First-principles data

amorphous InGaZnO4 (cooled at 270 K/ps), Ga atom (neighbours O at 1.78, 1.80 and 1.80 Å; nearest metal Ga at 3.17 Å; 2.43 Å from the defect) at an O vacancy (charge +2; the missing O was bonded to 1 In, 1 Ga and 2 Zn; nearest metals In at 2.2 Å, Ga at 2.4 Å, Zn at 2.4 Å, Zn at 2.5 Å and In at 3.6 Å); LAK on r²SCAN geometries (remark: such values missed their lab check; a learned potential made the glass); quadrupole coupling C_Q of ⁷¹Ga 60.3 MHz; field-gradient asymmetry η 0.20